Simulation summary

formula  symmetry  system  functional  remark  result
NiSi  Pnma  self-supporting film (orientation (010), thickness 3 nm), 18 monolayers  r2SCAN  not checked against measurements  E − E_bulk per atom at 0 K 0.099 eV/atom; excess energy per unit nominal surface area at 0 K 2.01 J/m2
AlRu  Pm-3m  self-supporting film (orientation (111), thickness 3.01 nm), 35-layer slab, Al-terminated on both sides  r2SCAN  not checked against measurements  per-atom excess energy E_exc vs. bulk (0 K, extra atoms vs. Al metal) 0.110 eV/atom; surface energy per nominal area at 0 K (excess atoms referenced to Al metal) 2.00 J/m2
NiSi2  Fm-3m  freestanding [110]-oriented nanowire, 0.47 nm in diameter,, Ni2Si3 per period, 5 atoms in total  r2SCAN  not checked against measurements; magnetic here, unlike the bulk, perhaps spuriously  per-atom excess energy E_exc vs. bulk (0 K, extra atoms vs. Ni metal) 1.202 eV/atom; surface energy per nominal area at 0 K (excess atoms referenced to Ni metal) 1.73 J/m2
AlRh  Pm-3m  self-supporting film (orientation (110), thickness 0.21 nm), number of atomic layers N = 1  r2SCAN  not checked against measurements; magnetic here, unlike the bulk, perhaps spuriously  E − E_bulk per atom at 0 K 1.713 eV/atom; excess energy per unit nominal surface area at 0 K 2.19 J/m2
AsNb  I41md  freestanding [100]-oriented nanowire, 1.02 nm in diameter,, Nb8As8 per period, 16 atoms in total  r2SCAN  not checked against measurements; partly reconstructed from the ideal cut; magnetic here, unlike the bulk, perhaps spuriously  E − E_bulk per atom at 0 K 0.824 eV/atom; excess energy per unit nominal surface area at 0 K 1.90 J/m2
Al3Sc  Pm-3m  free-standing 0.55 nm diameter [110] nanowire, 8 atoms per repeat, as Al6Sc2  RPBE on rescaled r2SCAN geometries  not checked against measurements  E − E_bulk per atom at 0 K 0.998 eV/atom; excess energy per unit nominal surface area at 0 K 1.25 J/m2
Cu  Fm-3m  self-supporting film (orientation (111), thickness 1.45 nm), 7 monolayers  r2SCAN  not checked against measurements  E − E_bulk per atom at 0 K 0.152 eV/atom; excess energy per unit nominal surface area at 0 K 1.54 J/m2
Mo  Im-3m  self-supporting film (orientation (100), thickness 2.37 nm), 15 monolayers  r2SCAN  not checked against measurements  E − E_bulk per atom at 0 K 0.290 eV/atom; excess energy per unit nominal surface area at 0 K 3.50 J/m2
AlNi  Pm-3m  freestanding [111]-oriented nanowire, 0.42 nm in diameter,, Al3Ni3 per period, 6 atoms in total  r2SCAN  not checked against measurements  E − E_bulk per atom at 0 K 1.587 eV/atom; excess energy per unit nominal surface area at 0 K 2.31 J/m2
Pt  Fm-3m  freestanding [100]-oriented nanowire, 0.63 nm in diameter,, 8 atoms per unit cell  PBEsol  not checked against measurements  E − E_bulk per atom at 0 K 1.550 eV/atom; excess energy per unit nominal surface area at 0 K 2.58 J/m2
Al  Fm-3m  self-supporting film (orientation (100), thickness 1.79 nm), 9 monolayers  PBEsol on rescaled r2SCAN geometries  not checked against measurements  E − E_bulk per atom at 0 K 0.124 eV/atom; excess energy per unit nominal surface area at 0 K 1.10 J/m2
IrAl  Pm-3m  free-standing 0.96 nm diameter [111] nanowire, 28 atoms per repeat, as Al14Ir14  PBEsol on rescaled r2SCAN geometries  not checked against measurements  E − E_bulk per atom at 0 K 0.927 eV/atom; excess energy per unit nominal surface area at 0 K 2.66 J/m2